Simulation summary

According to PET-OMAD-S (machine-learned potential), ordered KTe0.5Se1.5 (space group P21/c) has a cell volume per atom of 34.4 Å³/atom.

At the TPSSh level, a H substitutional on O (next to 1 Fe and 1 Hf) in PbFe2HfO6 (space group Amm2) (doped with 5.56% hydrogen) (remark: not the ground state) shows a calculated largest spacing between adjacent energy levels near the Fermi level of 1.036 eV, a calculated E_LUMO − E_HOMO of 1.036 eV, a total spin moment m_s of the cell of 29 μB and a max. atomic spin moment m_s of 4.032 μB.

According to HSE06, a Bi substitutional on Sn (site 1 of 3) in LaPtSn2 (space group P21/m) (1 out of 16) has a substitution energy E_sub of 0.39 eV.

According to r2SCAN, Ta4W4Mo3 (space group C2/m) has an a-axis length of 28.70 angstrom, a b lattice parameter of 4.516 angstrom, a lattice parameter c of 2.798 angstrom, a crystal density of 16.03 g/cc, an average nearest-neighbor distance ⟨d_NN⟩ of 2.745 angstrom and a lattice angle β of the conventional cell of 93.35 deg.

According to HISS, Co4PdPt2Mn2 (space group C2/m) has a mean density of states in a window of roughly ±0.4 eV centred on E_F of 0.298 states/eV per atom, a spin polarisation in the vicinity of the Fermi level of -36.19 % and a max. atomic spin moment m_s of 4.116 μB.

According to HSE06, a (010)-oriented surface of distrontium cerate (Sr2CeO4) (space group Pbam) (15.4 Å slab) has a VBM depth below vacuum of 5.00 eV.

According to PET-OMat-S (machine-learned potential), Au4ZnGe (space group Fddd) (remark: doubtful: it relaxed to a cell whose proportions differ from the given one's by over 8%) has a cell volume per atom of 19.0 Å³/atom.

At the HSE06 level, a neutral vacant Ga site (site 1 of 6) in Ga3AlN2Sb2 (space group P1) (32-atom supercell) shows a mean density of states in a window of roughly ±0.4 eV centred on E_F of 0.143 states/eV per atom.